DFT results

[HSE06] indium substituting for hafnium near the interface of amorphous HfO2 on amorphous InGaZn4O7, at a depth of 2.6 Å in amorphous HfO2 from interface 1, 7-fold coordinated by O (remark: one site in one model): net magnetic moment (spin only) in charge state -1 = 0.00 μ_B, minimum bond length at the In atom (In–O bond), charge state -1 = 1.993 Å, net atomic charge on the In atom from IAO population analysis, charge state -1 = 1.18 e